InP(110) + 2.7 I/nm² (adsorbed on the bare surface), reaction 1/2 I2(g) → I(surface), 1.47 nm² cell / HSE06//r²SCAN+rVV10 (remark: r2SCAN+rVV10 missed its lab check on metals; a rebuilt layer, which a real surface needn't reach) / mean differential reaction energy over the range from zero to this coverage -1.17 eV / ΔE<sub>r</sub> averaged over the coverage interval starting at 1.4 nm⁻² and ending at this coverage -1.42 eV